We ran PET-OMat-S (machine-learned potential) on K4Na2PBi [P-6m2, #187] and found that its bulk elastic modulus is 14 GPa.
When SrAgO2 [P4/mmm, #123] is calculated with HISS, the bulk elastic modulus is 110 GPa.
When RbBrCl2 [R-3m, #166] is calculated with r²SCAN, the bulk elastic modulus is 14 GPa.
When Ta4SiC2Sb [P-6m2] is calculated with SevenNet-l3i5 (machine-learned potential), the bulk elastic modulus is 178 GPa.